Simulation summary

| compound | space group | case | functional | donor energy level below the bottom of the conduction band [eV] | acceptor level position above Ev [eV] | deepest defect level measured from the nearest band edge [eV] |
|---|---|---|---|---|---|---|
| Ca3Mg2Cu2P4 | P-3m1 | interstitial Al | r2SCAN, against HSE06's band edges | 0.28 | 0.68 | 0.28 |